Relaxed structures from a DFT study of the reaction Al(CH3)2* → AlCH3* + CH3(g) (desorption of a radical) at a surface As atom on otherwise clean AlAs(110)

They can include metastable forms and reference structures, such as a clean host or a free molecule. Learned potentials proposed many of the starting structures, and made any amorphous part.

A slab (Al31As30C3H21), relaxed in r2SCAN+rVV10 with the first 24 atoms held:
85
Lattice="12.0183 0 0 0 11.331 0 0 0 27.5" pbc="T T F"
H 0 0.912 6
H 4.006 0.912 6
H 8.012 0.912 6
H 2.003 3.366 6.041
H 6.009 3.366 6.041
H 10.015 3.366 6.041
H 0 6.578 6
H 4.006 6.578 6
H 8.012 6.578 6
H 2.003 9.031 6.041
H 6.009 9.031 6.041
H 10.015 9.031 6.041
Al 0 0 7.29
Al 4.006 0 7.29
Al 8.012 0 7.29
As 2.003 4.249 7.29
As 6.009 4.249 7.29
As 10.015 4.249 7.29
Al 0 5.665 7.29
Al 4.006 5.665 7.29
Al 8.012 5.665 7.29
As 2.003 9.915 7.29
As 6.009 9.915 7.29
As 10.015 9.915 7.29
As -0.001 1.344 9.318
As 4.008 1.344 9.318
As 8.012 1.347 9.316
Al 2.005 2.755 9.252
Al 6.009 2.765 9.27
Al 10.014 2.762 9.268
As 0 7.019 9.315
As 4.008 7.004 9.328
As 8.011 7.012 9.317
Al 2.012 8.424 9.269
Al 6.004 8.424 9.265
Al 10.011 8.425 9.264
As 2.007 4.193 11.25
As 6.009 4.166 11.294
As 10.012 4.168 11.296
Al 4.023 5.61 11.336
Al 8.005 5.598 11.3
Al 12.01 5.6 11.291
As 2.006 9.809 11.31
As 6.012 9.811 11.301
As 10.01 9.811 11.299
Al 4.012 11.236 11.284
Al 8.01 11.246 11.285
Al 12.017 11.229 11.278
Al 2.016 2.753 13.229
As 4.027 1.363 13.275
As 7.998 1.368 13.273
As 12.013 1.36 13.263
As 0.013 7.032 13.311
As 8.002 7.023 13.315
Al 6.009 2.829 13.384
Al 10.003 2.777 13.354
As 4.009 6.97 13.365
Al 2.053 8.443 13.399
Al 5.974 8.437 13.382
Al 10.007 8.443 13.381
Al 11.896 5.174 14.836
Al 8.008 10.862 14.83
Al 7.968 5.16 14.863
Al 4.021 10.878 14.871
Al 12.001 10.874 14.856
As 2.027 4.144 15.275
Al 4.15 5.568 15.415
As 6.02 3.977 15.521
As 9.967 3.97 15.52
As 1.998 9.727 15.514
As 6.016 9.693 15.509
As 10.008 9.689 15.505
H 11.403 1.443 16.61
H 4.464 1.565 16.652
Al 1.916 2.15 16.665
C 3.951 6.569 17.084
H 3.036 7.167 17.103
H 4.791 7.252 17.239
C 0.214 1.46 17.325
C 3.623 1.498 17.351
H 0.318 0.474 17.787
H 3.557 0.484 17.755
H 3.924 5.879 17.934
H 11.88 2.144 18.109
H 3.923 2.152 18.182

A slab (Al31As30C2H18, net moment 1 μB), relaxed in r2SCAN+rVV10 with the first 24 atoms held:
81
Lattice="12.0183 0 0 0 11.331 0 0 0 27.5" pbc="T T F"
H 0 0.912 6
H 4.006 0.912 6
H 8.012 0.912 6
H 2.003 3.366 6.041
H 6.009 3.366 6.041
H 10.015 3.366 6.041
H 0 6.578 6
H 4.006 6.578 6
H 8.012 6.578 6
H 2.003 9.031 6.041
H 6.009 9.031 6.041
H 10.015 9.031 6.041
Al 0 0 7.29
Al 4.006 0 7.29
Al 8.012 0 7.29
As 2.003 4.249 7.29
As 6.009 4.249 7.29
As 10.015 4.249 7.29
Al 0 5.665 7.29
Al 4.006 5.665 7.29
Al 8.012 5.665 7.29
As 2.003 9.915 7.29
As 6.009 9.915 7.29
As 10.015 9.915 7.29
Al 2.011 2.748 9.246
As 0.001 1.335 9.344
As 4.016 1.342 9.314
As 8.008 1.339 9.324
Al 6.012 2.766 9.269
Al 10.012 2.751 9.261
As 0 7.039 9.289
As 4.008 7.001 9.335
As 8.003 7.007 9.32
Al 2.016 8.428 9.264
Al 6.006 8.424 9.266
Al 9.999 8.424 9.261
As 2.008 4.186 11.233
As 10.024 4.207 11.247
Al 0.011 5.609 11.241
As 6.013 4.144 11.303
Al 4.034 5.586 11.333
Al 7.996 5.597 11.319
As 2.024 9.816 11.305
As 6.008 9.784 11.321
As 9.989 9.811 11.304
Al 4.025 11.238 11.278
Al 7.994 11.242 11.303
Al 12.011 11.189 11.29
Al 2.009 2.77 13.223
As 0.017 7.132 13.183
As 7.99 1.345 13.306
As 3.998 1.352 13.264
As 11.939 1.407 13.318
Al 9.87 2.914 13.321
Al 5.998 2.803 13.404
As 4.011 6.9 13.391
As 8.011 6.968 13.353
Al 2.098 8.438 13.379
Al 5.979 8.389 13.411
Al 9.966 8.447 13.385
Al 7.904 4.858 14.59
Al 0.037 5.334 14.71
Al 4.01 10.84 14.819
Al 7.996 10.795 14.809
Al 12.006 10.806 14.857
As 1.957 4.038 15.328
As 10.156 4.134 15.531
Al 4.185 5.509 15.469
As 2.011 9.678 15.495
As 5.991 9.671 15.521
As 10.003 9.654 15.517
As 5.982 3.854 15.593
Al 0.041 2.544 15.762
C 3.881 6.522 17.106
H 2.95 7.093 17.076
C 12.001 1.254 17.233
H 0.831 0.573 17.328
H 11.072 0.688 17.328
H 4.696 7.233 17.27
H 3.844 5.848 17.966
H 0.029 1.923 18.104

A slab (Al31As30C2H18, net moment 1 μB), relaxed in r2SCAN+rVV10 with the first 24 atoms held:
81
Lattice="12.0183 0 0 0 11.331 0 0 0 27.5" pbc="T T F"
H 0 0.912 6
H 4.006 0.912 6
H 8.012 0.912 6
H 2.003 3.366 6.041
H 6.009 3.366 6.041
H 10.015 3.366 6.041
H 0 6.578 6
H 4.006 6.578 6
H 8.012 6.578 6
H 2.003 9.031 6.041
H 6.009 9.031 6.041
H 10.015 9.031 6.041
Al 0 0 7.29
Al 4.006 0 7.29
Al 8.012 0 7.29
As 2.003 4.249 7.29
As 6.009 4.249 7.29
As 10.015 4.249 7.29
Al 0 5.665 7.29
Al 4.006 5.665 7.29
Al 8.012 5.665 7.29
As 2.003 9.915 7.29
As 6.009 9.915 7.29
As 10.015 9.915 7.29
Al 2.001 2.748 9.237
As 4.009 1.344 9.31
As 8.014 1.34 9.322
As 12.011 1.34 9.33
Al 6.012 2.765 9.27
Al 10.01 2.767 9.276
As 4.012 7.011 9.322
As 8.017 7.01 9.321
As 12.012 7.021 9.316
Al 2.009 8.419 9.263
Al 6.013 8.422 9.266
Al 10.012 8.429 9.267
As 1.997 4.23 11.193
As 6.007 4.179 11.285
As 10.003 4.175 11.309
Al 4.026 5.629 11.335
Al 7.997 5.614 11.32
Al 11.995 5.617 11.304
As 2.009 9.799 11.302
As 6.024 9.792 11.312
As 10.018 9.789 11.323
Al 0.002 11.215 11.29
Al 4.026 11.205 11.252
Al 8.018 11.233 11.293
Al 2.05 2.782 13.133
As 4.038 1.375 13.178
As 0.016 1.364 13.282
As 8.001 1.368 13.265
Al 6.013 2.833 13.364
Al 10.009 2.772 13.362
As 0.025 6.998 13.367
As 4.002 6.961 13.386
As 7.97 7.022 13.359
Al 2.056 8.447 13.39
Al 9.997 8.409 13.412
Al 5.938 8.471 13.434
Al 11.922 10.836 14.84
Al 7.941 10.884 14.849
Al 7.981 5.131 14.887
Al 11.956 5.083 14.862
Al 3.94 11.124 15.023
As 2.088 3.995 15.265
Al 4.148 5.508 15.414
As 6.028 3.934 15.525
As 9.986 3.934 15.539
As 9.938 9.686 15.52
As 1.951 9.758 15.503
As 5.919 9.787 15.539
Al 2.046 1.639 16.105
H 11.647 1.403 16.994
H 2.955 7.097 17.049
C 3.891 6.532 17.058
H 4.701 7.253 17.203
C 0.633 1.283 17.417
H 0.701 0.308 17.899
H 3.876 5.867 17.927
H 0.715 2.062 18.184
